Simulation summary

A substitutional gold dopant in diamond (C) (charge -2, spin 1/2, about Cs symmetry, nucleus: Au with 7 C at 1.91 to 2.53 Å, part of the defect, 1.92 Å from the atom with the most spin) was studied in PBEsol on HSE06 geometries (remark: transition-metal guests' couplings missed their lab check; the orbital term is left out, and may be large), where its ¹⁹⁷Au isotropic hyperfine coupling constant equals -9.32 MHz and its axial hyperfine constant b of the ¹⁹⁷Au nucleus (where A∥ = a + 2b) equals 35.1 MHz.

Within LAK on r2SCAN geometries, a Ga atom (bonded to 5 O; 3.61 Å from the defect) at an O vacancy (charge 0; the missing O was bonded to 3 Ga; nearest metals Ga at 1.5 Å, Ga at 1.6 Å, Ga at 2.6 Å, In at 3.1 Å and Ga at 3.4 Å) in amorphous InGaO_x (In/Ga = 1/2) (remark: such values missed their lab check; a learned potential made the glass) is found to have a ⁷¹Ga quadrupole coupling constant (C_Q) of -17.0 MHz.

Within r2SCAN ΔSCF, the complex formed by a substitutional sulfur dopant and a substitutional gallium dopant in alpha-Ge (at the measured lattice, charge +1, atom: S with 3 Ge at 2.48 to 2.49 Å and 1 Ga at 2.60 Å, part of the defect) (remark: such values missed their lab check, which had only other elements; one k-point can split like atoms by about 0.3 eV; less sure, as charge may have moved towards the hole) is found to have a S 2p core-level shift with respect to S_Ge in the 0 charge state of 0.83 eV and a final-state relaxation contribution to the S 2p BE shift (reference: S on the Ge sublattice at charge 0) of -0.07 eV.

The recoil ejection of Al from the surface of AlN(10-10) with F on all top-layer Al sites and H on all top-layer N sites, one atom per site (kick along the outward normal to the Al atom, which has 4 Al-N bonds to the surface and lies 2.45 Å below the highest atom, 0.93 nm² cell at 0 K, one trajectory after a recoil of 23.61 eV) was studied in r2SCAN molecular dynamics, where its local magnetic moment in the atomic spheres of the Al at 35.61 fs equals 0.11 μ_B, its local magnetic moment in the atomic spheres of the Al at 43.07 fs equals 0.00 μ_B, its local magnetic moment in the atomic spheres of the Al at 50.5 fs equals 0.00 μ_B, its local magnetic moment in the atomic spheres of the Al at 59.88 fs equals 0.00 μ_B, its local magnetic moment in the atomic spheres of the Al at 68.67 fs equals 0.00 μ_B and its local magnetic moment in the atomic spheres of the Al at 79.17 fs equals 0.04 μ_B.

near-interfacial nitrogen vacancy in the Al2O3/Al0.25Ga0.75N(0001) system (0.9 Å into the Al0.25Ga0.75N from interface 2, the N face, (000-1), of Al0.25Ga0.75N against Al2O3, at a site bonded to 1 Al + 3 Ga) was studied in HSE (remark: one site in one model; the defect moves or rebonds away from this site; includes a wider rearrangement of the stack; not converged with the cell's size; this method missed its lab check), where its energy of the +3/+1 transition level relative to the valence-band edge of Al0.25Ga0.75N equals 1.25 eV, its EC − Et (+3/+1, Al0.25Ga0.75N) equals 2.47 eV, its (+3/+1) charge transition level above the a-Al2O3 VBM equals 2.28 eV and its Ec − E(+3/+1), amorphous Al2O3 equals 3.16 eV.

Within HISS, H_i in a-In-Sn-Zn-O (In:Sn:Zn = 1:1:1) (mean over sites) (remark: a learned potential made the glass; not checked against measurements) is found to have a lowest single-hop barrier for proton transfer to another O, charge +1 of 0.76 eV.

Within HSE06+D3(BJ)//r2SCAN+rVV10, iron cluster (n = 4) on a bare GaAs(110) substrate (lowest form found, unreacted with the surface) (remark: the same calculation in r2SCAN+rVV10 missed its lab check; an atom lies within the surface; rests on an intact structure that is metastable against reacting with the surface) is found to have an island binding energy per atom with respect to well-separated adatoms (> 0 if bound) of 0.49 eV, a per-atom atomization energy of the supported cluster, to free atoms and the bare surface of 2.45 eV and a reaction energy for dissociation into adsorbed fragments of 2 and 2 atoms of 0.98 eV.

the reaction Cu(P(CH3)3)(acac)* → Cu(P(CH3)3)* + acac* on Al-terminated θ-CuAl2(001) precovered with 10.9 Al per nm² (1.83 nm² cell, acac: acetylacetonate) was studied in rev-vdW-DF2 (remark: this method missed its lab check on clean surfaces' barriers; the saddle has no imaginary mode on a rigid slab; an earlier saddle may be higher), where its energy of the activated complex relative to the reactant in the gas phase equals -3.03 eV.

The complex formed by aluminum-site zinc and aluminum-site yttrium in corundum (Al2O3) (charge +1, spin 1, about C1 symmetry, nucleus: O with 2 Al at 1.89 to 1.91 Å, 1 Zn at 2.05 Å and 1 Y at 2.12 Å, 2.61 Å from the atom with the most spin) was studied in PBEsol on HSE06 geometries, where its isotropic part of the ¹⁷O hyperfine tensor equals -24.9 MHz, its electron–nuclear dipolar coupling constant T for ¹⁷O (A∥ = A_iso + 2T) equals -17.2 MHz and its Voronoi spin population of the atom equals 0.263 electrons.

bond scission in SiHBr2* yielding SiHBr* + Br* on Si-terminated HfSi(210) (axes chosen so that b < c < a) was studied in r2SCAN+rVV10//rev-vdW-DF2 (remark: the same calculation in rev-vdW-DF2 missed its lab check), where its ETS − EIS, with the adsorbed reactant as initial state equals 0.10 eV.

Within RPBE//rev-vdW-DF2, N2H4 adsorbed on Rh(111) with an F precoverage of 11.9 nm⁻² (1.01 nm² cell) (remark: the same calculation in rev-vdW-DF2 missed its lab check on clean surfaces) is found to have a ΔE_ads (negative for stable adsorption) of -1.90 eV and an adsorption energy difference from the bare surface (positive if weaker) of -1.30 eV.

a Ga dangling bond (backed by two As and one O) with Ge in place of the Ga near the interface of Al2O3 on cation-terminated In0.5Ga0.5As(001) (0.3 Å into the In0.5Ga0.5As from interface 2, the lower cation-terminated (001) face of In0.5Ga0.5As against Al2O3) was studied in TASK (remark: one site in one model; one charge is only metastable; the defect moves or rebonds away from this site; the same calculation in HSE06 missed its lab check), where its energy of the +2/+1 transition level relative to the valence-band edge of In0.5Ga0.5As equals -0.19 eV, its energy of the +1/0 transition level relative to the valence-band edge of In0.5Ga0.5As equals -0.08 eV and its energy of the 0/-2 transition level relative to the valence-band edge of In0.5Ga0.5As equals 1.27 eV.

2H-WS2 (space group P63/mmc) with V replacing 3.12% of the W atoms (5.7×10²⁰ cm⁻³) (bulk layered crystal, periodic array of neutral dopants, at the undoped r2SCAN+rVV10 lattice, no spin-orbit coupling) was studied in TASK on r2SCAN+rVV10 geometries (remark: the same calculation in HSE06 missed its lab check), where its optical m* (undoped host, RBA, same hole density p) equals 0.740 m0 and its unscreened plasma frequency ħω_p (rigid-band model of the undoped host, same hole density) equals 1.04 eV.

the aqueous reaction Si(OH)(CH3)2(OSi(OH)3) + H2O2 → Si(OH)(CH3)2(OOH) + Si(OH)4 (undissociated molecules at 1 mol/L in pure water, no explicit solvent) was studied in ωB97M-V/SMD//B3LYP-D4 (remark: checked against only a few measurements), where its G(products) − G(reactants) at 25 °C equals 19.2 kJ mol⁻¹ and its electronic energy of reaction equals 27.1 kJ mol⁻¹.

An F atom (in F4W; bonded to W, and to Hf of the surface; F-W 2.02 Å, F-surface Hf 2.17 Å) of the adsorbed product of the step WF5* → WF4* + F* (earlier: WF6 dissociates at its bond to F) on clean (-111)-oriented monoclinic HfO2 surface (coverage 0.76 per nm²) was studied in r2SCAN ΔSCF on r2SCAN+rVV10 geometries (remark: not checked against measurements; the product may have lower forms), where its F 1s binding energy shift relative to F bonded to W in gas-phase WF6 equals -2.51 eV, its initial-state contribution to the fluorine 1s chemical shift from fluorine bonded to tungsten in WF6 vapour equals -1.37 eV and its final-state contribution to the F 1s core-level shift relative to F bonded to W in gas-phase WF6 equals -1.14 eV.

Within r²SCAN, Ru on In's site in InAl3As4 (P-43m) (an ordered alloy) is found to have a closest ruthenium–arsenic distance, charge state +1 of 2.40 Å, an off-center distance of the Ru dopant, charge state +1 of 0.01 Å, a closest ruthenium–arsenic distance, charge state 0 of 2.42 Å, an off-center distance of the Ru dopant, charge state 0 of 0.09 Å, a closest ruthenium–arsenic distance, charge state -1 of 2.44 Å and an off-center distance of the Ru dopant, charge state -1 of 0.00 Å.